crystal & system & functional & remark & log10 of the net rate per site in s⁻¹, ignoring competing reactions (150 °C) & log10 of the net rate per site in s⁻¹, ignoring competing reactions (250 °C) & log10 of the net rate per site in s⁻¹, ignoring competing reactions (350 °C) \\
\hline
bare amorphous HfO2 & reaction Hf(NMe2)4 → Hf(NMe2)3* + NMe2* (Hf(NMe2)4 = tetrakis(dimethylamido)hafnium) at a full inhibitor layer of aniline (bound by aniline → C6H6N* + H*; 1.7 per nm²), less one molecule per cell,, 1.19 nm² cell, gas at 10 Pa & transition-state theory on ωB97M-V//r²SCAN+rVV10 & not checked against measurements; from a constrained structure, not a true saddle; one patch of a glass that a learned potential made; other bonds change too; the constraint may raise the top; the reference layer relaxed to a lower form; with estimated vibrations & -0.1 & 2.4 & 3.8 \\